We ran r²SCAN+U on Sr4Fe3O10 [I4/mmm] (remark: metallic, and in good metals electrons carry most of the heat) and found that its bulk over shear modulus is 1.70, its longitudinal sound speed is 6.89 km/s, its transverse sound speed is 3.95 km/s, its mean sound speed is 4.39 km/s, its Debye temperature is 569 K and its minimum lattice thermal conductivity is 1.6 W/(m K).
When cubic Pd3S2Sn2 [I2_13] is calculated with r2SCAN, the formation energy is -0.4 eV per atom.
We ran r2SCAN on hexagonal AuIrNiZn3Zr3 [P-6] and found that its nearest neighbours (Ni–Zn) is 2.57 Å, its nearest neighbours (Au–Zn) is 2.61 Å, its nearest neighbours (Ir–Zn) is 2.67 Å and its nearest neighbours (Zr–Ni) is 2.76 Å.
When triclinic C14H15NO5 [P-1] is calculated with r²SCAN+rVV10, the electrons per atom (filled shells, N 2p) is 3.6 and the band centre from the valence band top (filled shells, N 2p) is -6.27 eV.
We ran r²SCAN+U on BaCo(SO4)2 [P-1] and found that its distance to the next valence band of its spin is 0.12 eV.
We ran r²SCAN+U shifted to the HSE06 gap on trigonal InMoO4 [P-3m1] and found that its onset of direct absorption at 1 per μm is 4.19 eV, its theoretical onset above band gap is 0.11 eV, its onset of direct absorption at 10 per μm is 4.26 eV, its direct absorption at 589 nm is 0.00 per μm and its efficiency of an ideal solar cell 0.5 μm thick by direct absorption is 0.0 %.
We ran r²SCAN+rVV10 on monoclinic BrCl2Cu2Tl [P2_1/m] and found that its energy above hull is 26 meV/atom, its cohesive energy is 3.18 eV/atom, its density is 5.77 g/cm³ and its formation energy with spin-orbit coupling is -0.690 eV/atom.
When triclinic Br10Pr6Ru [P-1] is calculated with r²SCAN+rVV10, the elastic constant (C44) is 11.7 GPa, the elastic constant (C55) is 9.8 GPa, the elastic constant (C66) is 9.6 GPa, the elastic constant (C14) is 1.6 GPa, the elastic constant (C15) is 0.7 GPa and the elastic constant (C16) is -1.3 GPa.